Task: estimate the a dielectric-dependent hybrid+SOC result for NaNbO₃/NaSbO₃ on a (001) NdGaO₃ substrate (remark: this method failed a lab check: barrier for electrons).
Answer: electron barrier from the first layer into the second -0.606 eV

Q: What does PBEsol give for monoclinic Ta₂BiY₂LaO₁₂ (P2/c, No. 13)?
A: The net moment is 0.00 μB per atom.

Q: What does dielectric-dependent PBE0 give for a film of amorphous Al₀.₇Y₀.₃O₀.₉₁N₀.₃₉ on 4H-SiC (remark: a learned potential made the glass)?
A: The calculated insulator gap is 5.01 eV.

Q: What does r2SCAN+rVV10 give for the interface between Mo(110) and ScPO₄(100)?
A: The spacing is 2.03 Å.

Task: estimate the r2SCAN+rVV10 with HSE06 band edges result for rhombohedral Al₂O₃(0001) covered by face-centered cubic Rh(111), lattice match 3 (remark: this method failed a lab check: a barrier's change between two metals on one substrate).
Answer: electron barrier 5.53 eV and hole barrier 2.66 eV

Q: What does r2SCAN+rVV10 with HSE06 band edges give for a tetragonal KAlF₄(001)/monoclinic ScNbO₄(010) junction?
A: The valence offset (film less substrate) is -0.765 eV and the conduction offset (film less substrate) is 3.80 eV.

Task: estimate the r2SCAN+rVV10 with HSE06 band edges result for a tetragonal MgF₂(101)/rhombohedral LiRhO₂(0001) junction.
Answer: valence offset (film less substrate) -6.36 eV and conduction offset (film less substrate) -0.107 eV

Task: estimate the r2SCAN+rVV10 result for Ti(0001) on YOF(0001) (rhombohedral oxyfluoride structure).
Answer: spacing 1.23 Å

Task: estimate the r2SCAN+rVV10 result for hexagonal BN(0001) covered by orthorhombic ScAlN₂(010) [wurtzite (10-10)].
Answer: work of separation 0.710 J/m², shortest distance across 1.61 Å and interface dipole -0.278 eV

Task: estimate the r2SCAN+rVV10 result for the interface between Cr(110) and Ta-terminated Ta₂AlC(0001).
Answer: work of separation 4.64 J/m², work of adhesion (at most twice the metal's surface energy) 4.64 J/m² and spacing 2.39 Å

Q: What does r2SCAN+rVV10 with HSE06 band edges give for R-3m RbLaO2(0001) on P63/mmc InGaO3(0001)?
A: The valence offset (film less substrate) is 2.92 eV and the conduction offset (film less substrate) is 4.37 eV.

Task: estimate the r2SCAN+rVV10 result for cubic NaCl(100) covered by face-centered cubic Pt(100), lattice match 2 (remark: this method failed a lab check: work of separation).
Answer: work of separation 0.605 J/m²

Q: What does r2SCAN+rVV10 give for rhombohedral LiCoO₂(0001) covered by rhombohedral LaAlO₃(0001)?
A: The work of separation is 1.43 J/m², the shortest distance across is 1.84 Å and the interface dipole is 1.64 eV.

Q: What does r2SCAN+rVV10 give for cubic Si(100) covered by tetragonal PrSF(001), lattice match 3?
A: The shortest distance across is 2.28 Å and the interface dipole is 0.0395 eV.

Q: What does r2SCAN+rVV10 with HSE06 band edges give for cubic HgF₂(110) covered by cubic FeCo(110) (remark: this method failed a lab check: a barrier's change between two metals on one substrate)?
A: The electron barrier is -0.126 eV and the hole barrier is 2.61 eV.

Task: estimate the r2SCAN+rVV10 result for orthorhombic BaI₂(001) covered by cubic InSb(111)A.
Answer: work of separation 0.332 J/m², shortest distance across 3.09 Å and interface dipole 0.165 eV